First-principles data

Na$_{2}$CdO$_{2}$ [I4$_{1}$/acd]; r²SCAN; total magnetic moment per atom: 0.00 μB/atom
Cs$_{3}$InH$_{6}$ [C2/m]; r²SCAN; total magnetic moment per atom: 0.00 μB/atom
PbSnSe2 [R-3m]; r²SCAN; total magnetic moment per atom: 0.00 μB/atom
LiSr [Pm-3m]; r²SCAN; total magnetic moment per atom: 0.00 μB/atom